{"compound": "ordered TiSi₀.₇₅Ge₀.₂₅", "space_group": "Pmmm, orthorhombic", "method": "PET-OMat-S (machine-learned potential)", "energy relative to the ordered Fmmm structure [meV per atom]": -2.827}